PtSnHf₂S₈ (space group P2/m, #10), uniaxial strain ε = -2.4% along [100] by PET-OMAD-S+D3(BJ) (machine-learned potential) -> strain energy 4.663 meV atom⁻¹, uniaxial stress (+ tensile, − compressive) -3.123 GPa
Ga₃PAs₂ (space group P3m1, #156), +2.25% shear, axes [1-100] and [0001] by PET-OMat-S (machine-learned potential) -> strain energy 1.291 meV atom⁻¹, σ_shear 0.820 GPa
TiO2(B) (space group C2/m), +1.5% biaxial strain in the (100) plane, other dimensions held by GFN1-xTB (tight binding) -> strain energy 4.798 meV atom⁻¹, ⟨σ∥⟩ (tension positive) 4.633 GPa
Sb₂GeO₅ (space group Cmc2₁, #36), +1.5% shear, axes [100] and [001] by GGA-PBEsol -> strain energy 0.110 meV atom⁻¹, σ_shear 0.171 GPa
ordered Sn₀.₂₅Si₀.₂₅Ge₀.₅ (space group P3m1, #156), (0001) plane strained biaxially by +1.5% by GFN1-xTB (tight binding) -> strain energy 3.673 meV atom⁻¹, ⟨σ∥⟩ (tension positive) 1.615 GPa
Nb3Co3Ge2Si (space group P-62m), -1% biaxial strain in the (10-10) plane by PET-OMat-S (machine-learned potential) -> strain energy 2.838 meV atom⁻¹, ⟨σ∥⟩ (tension positive) -3.251 GPa
BAs (boron arsenide) (space group P6₃/mmc, #194), (0001) plane strained biaxially by -1.5% by rev-vdW-DF2 -> strain energy 11.79 meV atom⁻¹, ⟨σ∥⟩ (tension positive) -7.138 GPa
Al5PAs4 (space group I-4), -3% biaxial strain in the (001) plane by GFN1-xTB (tight binding) -> strain energy 11.19 meV atom⁻¹, ⟨σ∥⟩ (tension positive) -2.905 GPa
WZ indium arsenide, biaxially strained by +3% in the (0001) plane, cell otherwise fixed by GGA-PBE -> strain energy 17.16 meV atom⁻¹, ⟨σ∥⟩ (tension positive) 3.125 GPa
AgPt (space group P-6m2, #187), uniaxial strain ε = +0.75% along [0001] by PET-OMat-S (machine-learned potential) -> strain energy 0.527 meV atom⁻¹, uniaxial stress (+ tensile, − compressive) 1.419 GPa
RuCaBaO₄ (space group I4mm, #107), (001) plane strained biaxially by -2% by CHGNet 0.3.0 (machine-learned potential) -> strain energy 5.022 meV atom⁻¹, ⟨σ∥⟩ (tension positive) -2.980 GPa
ordered Ge₀.₂₅Si₀.₇₅O₂ (space group P-4, #81), (001) plane strained biaxially by +0.5% by GGA-PBEsol -> strain energy 0.097 meV atom⁻¹, ⟨σ∥⟩ (tension positive) 0.205 GPa
AuAg₃Mg₄ (space group Im-3m, #229), (001) plane strained biaxially by -2.25% by GGA-PBEsol (remark: doubtful: the k-mesh, or the interpolation on it, may be too coarse) -> strain energy 4.364 meV atom⁻¹
Be3ZnO3Se (space group Pm), +1.5% uniaxial strain along [100], other dimensions held by GGA-PBE -> strain energy 1.739 meV atom⁻¹, uniaxial stress (+ tensile, − compressive) 3.721 GPa
rock-salt strontium telluride, (001) plane strained biaxially by -1.6% by MACE-MPA-0 (machine-learned potential) -> strain energy 5.671 meV atom⁻¹, ⟨σ∥⟩ (tension positive) -1.562 GPa
MnP-type platinum monogermanide, biaxially strained by +1% in the (001) plane, cell otherwise fixed by SevenNet-0 (machine-learned potential) -> strain energy 2.475 meV atom⁻¹, ⟨σ∥⟩ (tension positive) 2.274 GPa
ordered NaCl₀.₆I₀.₄ (space group C2/m, #12), biaxially strained by +1% in the (001) plane, cell otherwise fixed by PET-OMAD-S (machine-learned potential) -> strain energy 0.768 meV atom⁻¹, ⟨σ∥⟩ (tension positive) 0.456 GPa
GeS (germanium monosulfide), free-standing 2D crystal, -1.2% in-plane uniaxial strain perpendicular to the shortest lattice vector by PET-OMAD-S (machine-learned potential) -> strain energy 0.112 meV atom⁻¹, 2D uniaxial stress σ (positive in tension) -0.121 N/m
Ni₃RuSi₄ (space group Pm, #6), (001) plane strained biaxially by +1% by CHGNet 0.3.0 (machine-learned potential) -> strain energy 0.782 meV atom⁻¹, ⟨σ∥⟩ (tension positive) 1.048 GPa
ordered Hf₀.₂₅Zr₀.₇₅O₂ (space group Amm2, #38), biaxially strained by -3% in the (001) plane, cell otherwise fixed by SevenNet-0 (machine-learned potential) -> strain energy 35.44 meV atom⁻¹, ⟨σ∥⟩ (tension positive) -16.66 GPa
ordered SnS₁.₇₅Te₀.₂₅ (space group R3m, #160), (0001) plane strained biaxially by +2% by GGA-PBEsol -> strain energy 4.202 meV atom⁻¹, ⟨σ∥⟩ (tension positive) 1.507 GPa
CoMnNb₂Sb₂ (space group R3m, #160), uniaxial strain ε = +1.5% along [11-20] by SevenNet-0 (machine-learned potential) -> strain energy 0.941 meV atom⁻¹, uniaxial stress (+ tensile, − compressive) 1.016 GPa
BaSb2 (space group P21/m), +3% biaxial strain in the (001) plane by PET-OMat-S (machine-learned potential) -> strain energy 7.997 meV atom⁻¹, ⟨σ∥⟩ (tension positive) 1.185 GPa
AlZrB₄ (space group Pmmm, #47), (001) plane strained biaxially by -1% by PET-MAD-S 1.6 (machine-learned potential) -> strain energy 2.321 meV atom⁻¹, ⟨σ∥⟩ (tension positive) -3.937 GPa
AlGa₂InO₆ (space group R3, #146), (0001) plane strained biaxially by -1% by MACE-MPA-0 (machine-learned potential) -> strain energy 2.643 meV atom⁻¹, ⟨σ∥⟩ (tension positive) -4.191 GPa
BP (boron phosphide) (space group P-6m2, #187), (0001) plane strained biaxially by +1% by LDA -> strain energy 5.006 meV atom⁻¹, ⟨σ∥⟩ (tension positive) 5.221 GPa
Zn₁₀SSe₈Te (space group Cm, #8), (001) plane strained biaxially by -1% by Stillinger-Weber (force field) -> strain energy 1.775 meV atom⁻¹, ⟨σ∥⟩ (tension positive) -1.228 GPa
MoS2, sheet, +3.6% biaxial strain in its plane by LDA -> strain energy 39.43 meV atom⁻¹, mean normal membrane stress (tension positive) 5.796 N/m
CsCdBr3 (space group P63/mmc), -1% uniaxial strain along [11-20] by GGA-PBE -> strain energy 0.192 meV atom⁻¹, uniaxial stress (+ tensile, − compressive) -0.164 GPa
Ti3Pt2NiGe3 (space group I-4m2), +3.6% biaxial strain in the (001) plane, other dimensions held by GGA-PBE -> strain energy 37.41 meV atom⁻¹, ⟨σ∥⟩ (tension positive) 9.652 GPa
Hf3Si3N8 (space group R3), +0.5% uniaxial strain along [1-100] by GGA-PBEsol -> strain energy 0.136 meV atom⁻¹, uniaxial stress (+ tensile, − compressive) 0.867 GPa
MgHgSe2 (space group P3m1), -0.75% uniaxial strain along [1-100] by SevenNet-l3i5 (machine-learned potential) -> strain energy 0.204 meV atom⁻¹, uniaxial stress (+ tensile, − compressive) -0.299 GPa